[DFT-PBE] (110) L10 MnGa surface, 3.8 Å slab: magnetic moment per atom = 1.70 μB per atom